Relaxed structures from a DFT study of Mn substituting for Ni at the Σ5 (210)[001] symmetric tilt grain boundary in fluorite NiSi2

They can include metastable forms and reference structures, such as a clean host or a free molecule. Learned potentials proposed many of the starting structures, and made any amorphous part.

A periodic cell (1 Mn, 83 Ni and 168 Si atoms), relaxed in r2SCAN with the first 42 atoms held:
252
Lattice="10.7722 0 0 5.3861 12.0437 0 0 0 25.7388" pbc="T T T"
Si 12.147 4.046 0.102
Si 4.014 4.057 0.12
Ni 2.696 5.966 0.09
Si 9.455 10.068 0.102
Si 12.093 10.079 0.12
Ni 10.775 11.988 0.09
Si 9.263 4.115 0.163
Si 6.57 10.136 0.163
Si 6.797 3.93 0.279
Si 14.876 9.952 0.279
Ni 10.621 0.058 0.409
Ni 7.928 6.08 0.409
Si 1.195 1.73 1.262
Si 4.316 1.717 1.298
Si 9.155 1.817 1.287
Si 12.395 7.739 1.298
Si 6.462 7.84 1.287
Si 9.274 7.751 1.262
Ni 6.696 1.787 1.36
Ni 4.003 7.809 1.36
Ni 10.716 3.628 1.915
Ni 8.023 9.65 1.915
Ni 5.268 3.761 1.99
Ni 13.347 9.783 1.99
Si 3.988 5.501 23.761
Si 6.817 5.533 23.784
Si 9.336 5.643 23.813
Si 12.13 5.596 23.805
Si 12.068 11.523 23.761
Si 9.437 11.618 23.805
Si 14.896 11.555 23.784
Si 6.643 11.665 23.813
Ni 5.478 3.757 24.126
Ni 10.667 3.772 24.136
Ni 7.974 9.794 24.136
Ni 13.557 9.779 24.126
Si 9.615 1.795 24.716
Si 6.922 7.817 24.716
Si 6.573 1.77 24.83
Si 3.88 7.792 24.83
Si 2.765 2.062 25.245
Si 10.844 8.084 25.245
Si 12.139 5.444 2.306
Si 3.983 5.641 2.289
Si 9.446 11.466 2.307
Si 12.062 11.662 2.291
Si 6.72 5.473 2.424
Si 9.371 5.472 2.359
Si 6.678 11.494 2.358
Si 14.8 11.495 2.424
Ni 2.701 1.209 3.014
Ni 10.778 7.231 3.014
Ni 8.151 1.217 3.222
Ni 5.458 7.239 3.221
Si 6.714 2.993 3.596
Si 12.112 3.007 3.647
Si 9.419 9.03 3.647
Si 14.794 9.016 3.597
Si 4.009 3.028 3.692
Si 9.452 3.015 3.737
Si 6.759 9.038 3.736
Si 12.087 9.05 3.691
Ni 2.655 4.866 4.144
Ni 10.734 10.888 4.146
Ni 8.102 4.839 4.199
Ni 5.41 10.861 4.198
Si 1.386 0.585 4.836
Si 4.024 0.608 4.832
Si 9.463 6.607 4.836
Si 12.102 6.629 4.831
Si 6.728 0.579 4.877
Si 9.463 0.576 4.903
Si 4.033 6.601 4.875
Si 6.77 6.599 4.902
Ni 5.378 2.383 5.484
Ni 10.835 2.377 5.502
Ni 8.141 8.401 5.503
Ni 13.454 8.405 5.482
Si 4.027 4.216 5.986
Si 6.743 4.184 5.997
Si 9.454 4.199 6.008
Si 12.148 4.221 6.001
Si 6.76 10.222 6.008
Si 9.456 10.242 6.003
Si 12.104 10.237 5.988
Si 14.821 10.205 5.993
Ni 10.793 5.99 6.639
Ni 8.102 12.013 6.641
Ni 5.388 5.963 6.67
Ni 13.468 11.983 6.671
Si 9.446 1.73 7.252
Si 1.378 1.753 7.272
Si 4.064 1.767 7.289
Si 6.739 1.751 7.274
Si 4.043 7.774 7.271
Si 6.751 7.752 7.25
Si 9.456 7.774 7.271
Si 12.14 7.789 7.288
Ni 2.71 3.598 7.772
Ni 8.11 3.567 7.755
Ni 5.413 9.589 7.752
Ni 10.788 9.619 7.777
Si 9.453 5.356 8.43
Si 12.132 5.378 8.436
Si 6.757 11.379 8.426
Si 9.436 11.397 8.441
Si 4.077 5.343 8.497
Si 6.737 5.318 8.465
Si 14.814 11.342 8.468
Si 12.159 11.363 8.498
Ni 10.784 1.095 9.041
Ni 8.091 7.112 9.036
Ni 5.413 1.115 9.075
Ni 13.487 7.14 9.072
Si 9.461 2.927 9.542
Si 6.764 8.94 9.537
Si 6.787 2.929 9.643
Si 1.347 2.963 9.558
Si 4.049 2.963 9.634
Si 4.082 8.956 9.635
Si 9.419 8.978 9.563
Si 12.123 8.987 9.643
Ni 10.789 4.753 10.233
Ni 8.083 10.768 10.235
Ni 5.431 4.703 10.255
Ni 13.507 10.731 10.265
Si 6.736 0.43 10.926
Si 1.271 0.486 10.919
Si 4.098 0.506 10.882
Si 4.043 6.447 10.924
Si 9.349 6.505 10.915
Si 12.179 6.54 10.889
Si 9.525 0.367 10.963
Si 6.821 6.395 10.954
Ni 2.621 2.251 11.25
Ni 8.209 2.244 11.27
Ni 5.493 8.272 11.26
Ni 10.689 8.278 11.262
Si 6.543 10.24 11.843
Si 9.294 4.21 11.877
Si 12.298 4.237 11.941
Si 9.575 10.251 11.952
Si 5.325 3.945 12.362
Si 13.379 9.975 12.374
Ni 5.375 0.035 12.924
Ni 13.483 6.083 12.918
Si 4.077 1.948 12.989
Si 9.593 1.918 13.048
Si 6.694 1.96 12.955
Si 6.874 7.944 13.036
Si 4.018 8.003 12.964
Si 12.144 7.966 13.005
Si 1.298 2.078 13.139
Ni 8.176 5.985 13.124
Si 9.368 8.085 13.161
Ni 5.529 11.98 13.242
Si 6.89 4.301 14.121
Si 14.952 10.323 14.129
Si 9.6 4.213 14.208
Ni 12.206 4.233 14.2
Si 3.772 4.3 14.15
Si 6.987 10.23 14.158
Ni 9.442 10.255 14.213
Si 11.833 10.337 14.159
Ni 8.094 2.367 14.77
Ni 5.429 8.419 14.787
Ni 2.819 2.246 14.854
Ni 10.888 8.312 14.855
Si 4.096 0.369 15.148
Si 6.7 0.566 15.174
Si 9.467 0.562 15.238
Si 12.161 6.413 15.185
Si 3.998 6.599 15.169
Si 6.801 6.578 15.217
Si 1.352 0.557 15.291
Si 9.453 6.569 15.324
Ni 5.385 4.824 15.872
Ni 13.454 10.832 15.882
Mn 10.711 4.816 16.047
Ni 8.005 10.825 16.083
Si 6.739 3.013 16.517
Si 12.124 3.04 16.468
Si 4.053 9.048 16.527
Si 9.443 9.046 16.466
Si 4.064 3.004 16.556
Si 9.418 3.039 16.595
Si 6.685 9.043 16.613
Si 12.147 9.007 16.564
Ni 5.41 1.153 17.005
Ni 13.528 7.198 17.029
Ni 10.745 1.153 17.066
Ni 8.028 7.233 17.073
Si 4.054 5.418 17.696
Si 6.707 5.44 17.704
Si 9.411 5.441 17.749
Si 12.098 5.435 17.729
Si 12.131 11.439 17.699
Si 9.426 11.461 17.741
Si 14.766 11.453 17.709
Si 6.699 11.46 17.774
Ni 2.737 3.633 18.367
Ni 7.989 3.63 18.379
Ni 5.321 9.674 18.39
Ni 10.781 9.662 18.358
Si 1.339 1.843 18.844
Si 4.063 1.798 18.859
Si 6.689 1.796 18.87
Si 9.398 1.83 18.857
Si 4.019 7.825 18.878
Si 6.696 7.848 18.883
Si 9.416 7.843 18.859
Si 12.132 7.813 18.851
Ni 8.05 0.036 19.509
Ni 2.696 0.058 19.539
Ni 5.367 6.048 19.511
Ni 10.773 6.089 19.572
Si 6.693 4.259 20.145
Si 9.405 4.293 20.097
Si 12.122 4.275 20.127
Si 6.721 10.313 20.12
Si 9.425 10.288 20.144
Si 14.772 10.294 20.142
Si 4.028 4.249 20.169
Si 12.096 10.273 20.159
Ni 10.748 2.454 20.615
Ni 13.447 8.443 20.643
Ni 8.054 8.475 20.626
Ni 5.369 2.409 20.659
Si 6.726 0.639 21.312
Si 1.346 0.703 21.327
Si 9.401 0.667 21.288
Si 4.03 6.665 21.305
Si 6.711 6.682 21.295
Si 9.426 6.724 21.345
Si 4.001 0.67 21.37
Si 12.083 6.7 21.379
Ni 2.676 4.903 21.949
Ni 8.072 4.923 21.899
Ni 5.377 10.95 21.9
Ni 10.754 10.92 21.951
Si 6.745 3.054 22.429
Si 9.401 3.099 22.401
Si 6.702 9.122 22.409
Si 14.822 9.079 22.425
Si 4.037 3.05 22.513
Si 12.074 3.089 22.497
Si 9.385 9.104 22.509
Si 12.118 9.069 22.512
Ni 2.648 1.31 23.135
Ni 8.074 1.267 23.11
Ni 5.377 7.29 23.107
Ni 10.732 7.333 23.146

A slab (1 Mn, 83 Ni and 168 Si atoms, net moment 2.3 μB), relaxed in r2SCAN with the first 42 atoms held:
252
Lattice="10.7722 0 0 5.3861 12.0437 0 0 0 38.74" pbc="T T F"
Si 4.012 5.509 17.195
Si 6.872 5.541 17.186
Si 9.374 5.605 17.165
Si 12.158 5.59 17.237
Si 12.091 11.531 17.195
Si 6.681 11.626 17.165
Si 9.465 11.612 17.237
Si 14.951 11.562 17.186
Ni 5.518 3.776 17.561
Ni 10.69 3.77 17.592
Ni 7.997 9.792 17.592
Ni 13.597 9.798 17.561
Si 9.658 1.778 18.172
Si 6.965 7.8 18.172
Si 6.601 1.78 18.279
Si 3.908 7.803 18.279
Si 2.777 2.06 18.673
Si 10.856 8.082 18.673
Si 12.164 4.05 19.293
Si 4.039 4.059 19.288
Ni 2.717 5.968 19.281
Si 9.471 10.072 19.293
Si 12.118 10.081 19.288
Ni 10.796 11.989 19.281
Si 9.286 4.133 19.361
Si 6.593 10.155 19.361
Si 6.804 3.947 19.474
Si 14.883 9.969 19.474
Ni 10.624 0.05 19.753
Ni 7.931 6.073 19.753
Si 1.223 1.742 20.458
Si 4.324 1.721 20.476
Ni 6.716 1.801 20.549
Si 9.167 1.834 20.487
Si 12.403 7.743 20.476
Ni 4.023 7.823 20.549
Si 9.302 7.764 20.458
Si 6.474 7.856 20.487
Ni 10.736 3.636 21.116
Ni 8.043 9.658 21.116
Ni 5.267 3.76 21.173
Ni 13.346 9.782 21.173
Si 9.562 1.413 6.376
Si 1.269 1.45 6.435
Si 6.668 7.695 6.451
Si 9.041 8.155 6.777
Ni 8.071 6.034 7.093
Ni 5.46 11.568 7.099
Si 4.191 4.104 7.533
Si 6.686 4.159 7.531
Si 9.401 4.278 7.497
Si 7.148 9.974 7.45
Si 14.513 10.085 7.548
Ni 9.53 10.205 7.689
Si 12.072 10.227 7.66
Ni 2.758 2.256 8.102
Ni 8.098 2.299 8.119
Ni 5.257 8.37 8.143
Mn 10.772 2.503 8.207
Ni 10.878 8.307 8.221
Si 3.926 6.457 8.517
Si 4.095 0.412 8.553
Si 6.689 0.51 8.599
Si 9.399 0.394 8.689
Si 1.403 0.453 8.711
Si 12.204 6.545 8.706
Si 6.665 6.58 8.758
Si 9.491 6.572 8.764
Ni 10.792 4.815 9.44
Ni 5.409 4.784 9.479
Ni 8.065 10.784 9.505
Ni 13.417 10.815 9.534
Si 4.048 2.963 9.86
Si 6.762 2.964 9.88
Si 1.495 3.073 9.906
Si 6.687 8.985 9.889
Si 9.471 9.026 9.885
Si 14.795 9.015 9.933
Si 9.35 3.037 9.978
Si 12.145 8.954 9.966
Ni 5.387 1.173 10.483
Ni 10.775 1.185 10.51
Ni 8.079 7.217 10.546
Ni 13.525 7.194 10.58
Si 9.437 5.428 11.148
Si 12.155 5.434 11.139
Si 4.068 5.419 11.168
Si 6.738 5.432 11.174
Si 9.454 11.441 11.15
Si 6.734 11.454 11.161
Si 12.093 11.459 11.194
Si 14.818 11.456 11.173
Ni 2.724 3.622 11.781
Ni 8.07 3.618 11.762
Ni 10.793 9.627 11.793
Ni 5.397 9.654 11.753
Si 1.354 1.827 12.286
Si 4.071 1.81 12.286
Si 6.724 1.801 12.282
Si 9.443 1.814 12.306
Si 4.068 7.836 12.326
Si 9.423 7.849 12.321
Si 12.152 7.828 12.335
Si 6.742 7.85 12.317
Ni 2.721 0.047 12.949
Ni 10.791 6.057 12.944
Ni 8.08 0.044 12.969
Ni 5.4 6.059 12.979
Si 6.734 4.257 13.534
Si 9.449 4.261 13.517
Si 6.762 10.291 13.519
Si 14.811 10.278 13.525
Si 4.056 4.252 13.575
Si 12.135 4.256 13.565
Si 9.436 10.276 13.568
Si 12.132 10.266 13.583
Ni 5.408 2.425 14.072
Ni 10.78 2.442 14.078
Ni 8.076 8.472 14.1
Ni 13.493 8.452 14.101
Si 1.381 0.689 14.744
Si 9.423 0.664 14.739
Si 6.736 6.683 14.748
Si 9.454 6.711 14.745
Si 4.037 0.678 14.773
Si 6.754 0.652 14.756
Si 4.062 6.67 14.759
Si 12.116 6.695 14.773
Ni 8.102 4.901 15.278
Ni 5.402 10.929 15.272
Ni 2.701 4.898 15.366
Ni 10.777 10.924 15.366
Si 4.078 3.055 15.941
Si 6.772 3.054 15.857
Si 9.428 3.092 15.851
Si 12.104 3.085 15.947
Si 4.084 9.08 15.866
Si 6.725 9.121 15.859
Si 12.155 9.081 15.949
Si 9.411 9.11 15.954
Ni 2.687 1.305 16.554
Ni 8.097 1.273 16.565
Ni 5.406 7.293 16.567
Ni 10.767 7.327 16.551
Si 12.157 5.448 21.507
Si 4.002 5.647 21.487
Si 9.464 11.471 21.508
Si 12.081 11.669 21.487
Si 9.384 5.471 21.585
Si 6.691 11.493 21.585
Si 6.712 5.463 21.666
Si 14.791 11.485 21.666
Ni 2.716 1.215 22.197
Ni 10.795 7.237 22.196
Ni 8.157 1.228 22.425
Ni 5.464 7.25 22.425
Si 1.356 3.011 22.842
Si 6.722 3.005 22.782
Si 9.435 9.033 22.842
Si 14.801 9.027 22.782
Si 4.016 3.032 22.877
Si 9.463 3.026 22.933
Si 6.77 9.048 22.933
Si 12.095 9.054 22.877
Ni 8.105 4.831 23.442
Ni 2.672 4.867 23.364
Ni 5.411 10.853 23.442
Ni 10.752 10.888 23.364
Si 1.389 0.596 24.016
Si 4.038 0.619 24.006
Si 9.468 6.617 24.016
Si 12.117 6.641 24.006
Si 6.737 0.591 24.079
Si 9.473 0.591 24.109
Si 4.044 6.612 24.078
Si 6.78 6.613 24.109
Ni 5.387 2.394 24.643
Ni 13.466 8.416 24.643
Ni 10.85 2.388 24.69
Ni 8.158 8.41 24.69
Si 4.049 4.213 25.195
Si 6.74 4.181 25.232
Si 9.461 4.191 25.241
Si 12.161 4.219 25.221
Si 6.768 10.213 25.241
Si 9.468 10.241 25.221
Si 12.128 10.235 25.195
Si 14.819 10.202 25.232
Ni 10.803 6.004 25.789
Ni 8.11 12.026 25.79
Ni 5.393 5.978 25.869
Ni 13.472 12 25.869
Si 4.073 1.769 26.445
Si 12.152 7.79 26.445
Si 1.395 1.757 26.467
Si 6.737 1.776 26.458
Si 9.444 1.756 26.452
Si 4.044 7.798 26.458
Si 6.751 7.778 26.451
Si 9.474 7.779 26.468
Ni 2.746 3.576 27.003
Ni 8.096 3.55 27.009
Ni 5.403 9.572 27.009
Ni 10.826 9.598 27.003
Si 9.424 5.381 27.587
Si 12.163 5.386 27.581
Si 6.731 11.402 27.587
Si 9.47 11.408 27.581
Si 6.749 5.339 27.677
Si 4.069 5.362 27.678
Si 12.148 11.384 27.678
Si 14.828 11.361 27.678
Ni 10.785 1.12 28.191
Ni 5.409 1.159 28.22
Ni 8.092 7.142 28.191
Ni 13.488 7.18 28.22
Si 1.337 2.936 28.802
Si 9.416 8.957 28.802
Si 4.051 2.943 28.889
Si 9.452 2.912 28.852
Si 6.758 8.934 28.853
Si 12.131 8.965 28.889
Si 6.771 2.966 28.96
Si 4.078 8.988 28.96
Ni 10.788 4.751 29.221
Ni 8.095 10.773 29.221
Ni 5.402 4.742 29.411
Ni 13.482 10.764 29.411
Si 3.985 0.489 29.996
Si 6.826 0.529 30.021
Si 12.064 6.511 29.995
Si 4.133 6.551 30.021
Si 9.499 0.49 30.105
Si 6.806 6.512 30.105
Si 1.239 0.382 30.211
Si 9.318 6.404 30.211
Ni 2.582 2.253 30.549
Ni 10.661 8.274 30.549
Ni 8.194 2.323 30.626
Ni 5.5 8.344 30.627
Si 9.597 4.099 31.179
Si 12.043 4.114 31.161
Si 6.904 10.121 31.179
Si 9.35 10.136 31.161
Si 4.048 4.039 31.254
Si 12.127 10.061 31.254
Ni 2.701 5.902 31.626
Ni 10.78 11.924 31.626
Si 6.528 1.872 32.074
Si 3.836 7.892 32.075
Si 4.156 1.774 32.237
Si 12.235 7.796 32.237

A slab (84 Ni and 168 Si atoms), relaxed in r2SCAN with the first 42 atoms held:
252
Lattice="10.7722 0 0 5.3861 12.0437 0 0 0 38.74" pbc="T T F"
Si 4.012 5.509 17.195
Si 6.872 5.541 17.186
Si 9.374 5.605 17.165
Si 12.158 5.59 17.237
Si 12.091 11.531 17.195
Si 6.681 11.626 17.165
Si 9.465 11.612 17.237
Si 14.951 11.562 17.186
Ni 5.518 3.776 17.561
Ni 10.69 3.77 17.592
Ni 7.997 9.792 17.592
Ni 13.597 9.798 17.561
Si 9.658 1.778 18.172
Si 6.965 7.8 18.172
Si 6.601 1.78 18.279
Si 3.908 7.803 18.279
Si 2.777 2.06 18.673
Si 10.856 8.082 18.673
Si 12.164 4.05 19.293
Si 4.039 4.059 19.288
Ni 2.717 5.968 19.281
Si 9.471 10.072 19.293
Si 12.118 10.081 19.288
Ni 10.796 11.989 19.281
Si 9.286 4.133 19.361
Si 6.593 10.155 19.361
Si 6.804 3.947 19.474
Si 14.883 9.969 19.474
Ni 10.624 0.05 19.753
Ni 7.931 6.073 19.753
Si 1.223 1.742 20.458
Si 4.324 1.721 20.476
Ni 6.716 1.801 20.549
Si 9.167 1.834 20.487
Si 12.403 7.743 20.476
Ni 4.023 7.823 20.549
Si 9.302 7.764 20.458
Si 6.474 7.856 20.487
Ni 10.736 3.636 21.116
Ni 8.043 9.658 21.116
Ni 5.267 3.76 21.173
Ni 13.346 9.782 21.173
Si 9.588 1.503 6.418
Si 1.232 1.489 6.509
Si 6.684 7.689 6.454
Si 9.046 8.162 6.785
Ni 8.092 6.024 7.083
Ni 5.462 11.549 7.096
Si 7.175 9.972 7.413
Si 4.193 4.112 7.54
Si 6.699 4.162 7.549
Si 9.423 4.255 7.481
Si 14.509 10.081 7.541
Ni 9.541 10.219 7.687
Si 12.073 10.241 7.662
Ni 2.743 2.27 8.111
Ni 8.103 2.31 8.132
Ni 5.261 8.366 8.134
Ni 10.88 8.316 8.228
Ni 10.749 2.599 8.256
Si 3.925 6.463 8.512
Si 4.076 0.416 8.561
Si 6.705 0.511 8.612
Si 9.441 0.427 8.677
Si 1.372 0.472 8.726
Si 12.203 6.544 8.699
Si 6.685 6.576 8.753
Si 9.501 6.57 8.764
Ni 10.793 4.808 9.44
Ni 5.412 4.794 9.482
Ni 8.057 10.784 9.496
Ni 13.437 10.82 9.527
Si 1.473 3.044 9.915
Si 4.041 2.974 9.864
Si 6.765 2.971 9.888
Si 6.691 8.983 9.883
Si 9.469 9.03 9.887
Si 14.802 9.015 9.926
Si 9.356 3.031 9.992
Si 12.155 8.961 9.966
Ni 5.383 1.177 10.479
Ni 10.775 1.195 10.527
Ni 8.085 7.214 10.546
Ni 13.527 7.194 10.576
Si 9.438 5.418 11.145
Si 12.158 5.429 11.133
Si 9.454 11.44 11.141
Si 4.068 5.423 11.17
Si 6.739 5.436 11.18
Si 6.73 11.453 11.157
Si 12.098 11.462 11.182
Si 14.824 11.457 11.174
Ni 2.73 3.626 11.786
Ni 8.062 3.622 11.775
Ni 5.4 9.649 11.751
Ni 10.798 9.632 11.791
Si 1.357 1.834 12.289
Si 4.07 1.811 12.285
Si 6.721 1.801 12.283
Si 9.442 1.819 12.31
Si 4.068 7.837 12.326
Si 12.154 7.83 12.33
Si 6.746 7.85 12.315
Si 9.427 7.852 12.317
Ni 2.722 0.047 12.942
Ni 10.794 6.058 12.939
Ni 8.077 0.045 12.966
Ni 5.399 6.064 12.982
Si 6.728 4.259 13.539
Si 9.45 4.264 13.518
Si 6.764 10.291 13.516
Si 14.81 10.279 13.52
Si 4.059 4.254 13.578
Si 12.138 4.258 13.564
Si 9.439 10.277 13.565
Si 12.132 10.268 13.582
Ni 5.406 2.423 14.075
Ni 10.781 2.447 14.079
Ni 8.08 8.473 14.099
Ni 13.492 8.454 14.101
Si 1.381 0.689 14.742
Si 9.423 0.666 14.737
Si 6.738 6.686 14.748
Si 9.455 6.711 14.743
Si 4.035 0.677 14.772
Si 6.754 0.652 14.755
Si 4.062 6.674 14.76
Si 12.117 6.696 14.77
Ni 8.102 4.903 15.279
Ni 5.402 10.93 15.27
Ni 2.701 4.9 15.366
Ni 10.777 10.925 15.367
Si 4.076 3.055 15.941
Si 6.773 3.054 15.857
Si 9.427 3.093 15.852
Si 12.105 3.087 15.947
Si 4.085 9.081 15.864
Si 6.726 9.122 15.857
Si 12.155 9.082 15.948
Si 9.412 9.11 15.954
Ni 2.687 1.305 16.554
Ni 8.097 1.273 16.565
Ni 5.406 7.293 16.567
Ni 10.767 7.327 16.551
Si 12.158 5.448 21.508
Si 4.002 5.648 21.487
Si 9.464 11.47 21.509
Si 12.081 11.669 21.488
Si 9.384 5.472 21.586
Si 6.691 11.494 21.586
Si 6.713 5.463 21.666
Si 14.792 11.485 21.666
Ni 2.717 1.215 22.197
Ni 10.796 7.237 22.196
Ni 8.158 1.229 22.425
Ni 5.465 7.251 22.425
Si 1.357 3.011 22.842
Si 6.722 3.005 22.783
Si 9.436 9.033 22.842
Si 14.801 9.027 22.783
Si 4.017 3.032 22.877
Si 9.464 3.026 22.934
Si 6.771 9.048 22.934
Si 12.096 9.054 22.878
Ni 8.105 4.831 23.443
Ni 2.674 4.867 23.365
Ni 5.412 10.853 23.443
Ni 10.753 10.889 23.365
Si 1.39 0.595 24.017
Si 4.039 0.62 24.007
Si 9.469 6.617 24.017
Si 12.118 6.641 24.007
Si 6.738 0.591 24.08
Si 9.474 0.591 24.11
Si 4.045 6.612 24.079
Si 6.781 6.613 24.11
Ni 5.389 2.394 24.644
Ni 13.468 8.416 24.644
Ni 10.852 2.388 24.691
Ni 8.159 8.41 24.691
Si 4.05 4.213 25.196
Si 6.741 4.181 25.233
Si 9.462 4.191 25.242
Si 12.162 4.218 25.222
Si 6.769 10.213 25.242
Si 9.47 10.24 25.222
Si 12.13 10.235 25.196
Si 14.82 10.202 25.233
Ni 10.805 6.004 25.791
Ni 8.112 12.026 25.79
Ni 5.395 5.978 25.87
Ni 13.474 12 25.87
Si 4.075 1.768 26.447
Si 12.154 7.79 26.447
Si 1.397 1.757 26.468
Si 6.739 1.776 26.459
Si 9.446 1.756 26.453
Si 4.046 7.798 26.459
Si 6.753 7.777 26.453
Si 9.476 7.779 26.469
Ni 2.749 3.576 27.005
Ni 8.098 3.55 27.01
Ni 5.405 9.572 27.01
Ni 10.828 9.598 27.005
Si 9.426 5.381 27.588
Si 12.165 5.386 27.582
Si 6.733 11.402 27.588
Si 9.472 11.408 27.582
Si 6.751 5.339 27.678
Si 4.072 5.362 27.679
Si 12.15 11.384 27.68
Si 14.83 11.361 27.679
Ni 10.787 1.12 28.192
Ni 5.411 1.159 28.222
Ni 8.094 7.142 28.192
Ni 13.491 7.18 28.221
Si 1.34 2.935 28.803
Si 9.419 8.958 28.804
Si 4.054 2.943 28.89
Si 9.454 2.912 28.854
Si 6.761 8.934 28.854
Si 12.133 8.965 28.89
Si 6.773 2.966 28.962
Si 4.08 8.988 28.961
Ni 10.79 4.751 29.222
Ni 8.097 10.773 29.222
Ni 5.405 4.742 29.412
Ni 13.484 10.763 29.412
Si 3.988 0.489 29.997
Si 6.828 0.529 30.023
Si 12.067 6.511 29.997
Si 4.136 6.551 30.023
Si 9.501 0.49 30.106
Si 6.808 6.512 30.106
Si 1.241 0.382 30.212
Si 9.32 6.404 30.213
Ni 2.584 2.252 30.551
Ni 8.196 2.322 30.628
Ni 5.503 8.345 30.628
Ni 10.664 8.274 30.55
Si 9.599 4.099 31.18
Si 12.046 4.114 31.162
Si 6.906 10.121 31.18
Si 9.353 10.135 31.162
Si 4.051 4.039 31.255
Si 12.13 10.06 31.255
Ni 2.703 5.902 31.627
Ni 10.783 11.923 31.628
Si 6.532 1.87 32.076
Si 3.837 7.894 32.075
Si 4.159 1.774 32.238
Si 12.237 7.794 32.239
